Computed values

Formula & Symmetry & Method & Atomic volume [Å³ per atom] \\
\hline
AlInGaBSb4 & Pm & PET-MAD-S 1.6 (machine-learned potential) & 27.3 \\